## B20 RuGe
DFT (r2SCAN) results
ion-clamped dielectric constant (r²SCAN): 42.18

## Y<sub>2</sub>RhSi (Amm2, No. 38)
DFT (r2SCAN) results
ρ<sub>calc</sub>: 5.84 g/cm³
decomposition energy (negative if stable): 31 meV atom⁻¹
E<sub>coh</sub>: 5.48 eV/atom
DOS at the Fermi level: 0.59 per eV per atom